crystal	space group	case	functional	remark	result
Au2PdSn	I-4m2	Ag(Pd), 1 in 8	r2SCAN+SOC	doubtful: it includes the strain energy of another functional's geometry	substitution energy 0.6 eV
HfNH	F-43m	(110) surface, 7.0 Å film	DFT-r2SCAN	-	computed smallest direct gap 2.247 eV
MgTaIr2	P4/mmm	(110)-oriented surface, 6.3 Å film	vdW-DF3-opt1	-	work function 4.8 eV
La2AgSi	-	(010) thin film, about 9 Å thick (on the ordered crystal's own axes), with Cu for the outermost Ag	vdW-DF3-opt1	-	work function 3.1 eV
Cs4RuO4	I4/m	(100)-oriented surface, 12.8 Å film	DFT-r2SCAN	not the ground state	electron affinity 0.9 eV
La3Cu3Bi4	I-43d	As substituting for Bi, 1 in 16	r2SCAN+D3(BJ)	-	substitution energy -0.4 eV
TiCrC	R3m	(11-20) surface, 10.3 Å film	DFT-HSE06	-	computed band gap 0.0 eV
strontium metatantalate	P-31m	(11-20)-oriented surface, 5.3 Å film	DFT-r2SCAN	-	ionization potential 6.9 eV